First-principles data

* Tl2Mn3Te6 (C2/m), (10-1) surface: r2SCAN work function 4.84 eV
* SrV2O5 (Pmmn), start: r²SCAN: spin-polarised G0W0@r2SCAN (with r2SCAN+U's spin-orbit coupling added) band gap by G0W0 from r2SCAN with spin-orbit coupling 2.54 eV, splitting of the conduction edge between the spins by G0W0 from r2SCAN with spin-orbit coupling 0.00 eV, margin from the conduction edge up to the lowest empty d level by G0W0 from r2SCAN with spin-orbit coupling 0.00 eV
* Nd3Co2B2N3 (I4/mmm): r2SCAN formation energy -1.12 eV per atom
* Ga4SbAs3 (P-43m), (331) surface: r2SCAN+rVV10 surface energy 0.92 J/m²
* CrSbO4 (chromium antimonate) (I41md): Boltzmann equation in r2SCAN+U share of the lattice thermal conductivity that is tunnelling between modes at 300 K by the Boltzmann equation in r2SCAN+U 1.38 %, mean width of the phonons, as a share of their frequency, in r2SCAN+U at 300 K 0.6 %
* CaZrSi2O7 (C2), temperature: 300, mass of: Ca, mass: 10.0: Boltzmann equation in the hybrid HSE06, with Ca's mass set to 10 mean lattice thermal conductivity at 300 K by the Boltzmann equation in HSE06, with one element's mass changed 3.81 W/(m K), lattice thermal conductivity in its best direction at 300 K by the Boltzmann equation in HSE06, with one element's mass changed 4.85 W/(m K), lattice thermal conductivity in its worst direction at 300 K by the Boltzmann equation in HSE06, with one element's mass changed 3.07 W/(m K), ratio of the best direction's lattice thermal conductivity to the worst's at 300 K by the Boltzmann equation in HSE06, with one element's mass changed 1.58, mean lattice thermal conductivity with one isotope of each element at 300 K by the Boltzmann equation in HSE06, with one element's mass changed 3.83 W/(m K), mean width of the phonons, as a share of their frequency, at 300 K by the Boltzmann equation in HSE06, with one element's mass changed 3.32 %
* (001)-oriented Sc2OsPb surface (P4/mmm): r2SCAN+rVV10 work function 4.24 eV
* (010)-oriented Au3InBi2 surface (Cmcm): r2SCAN+rVV10 work function 4.21 eV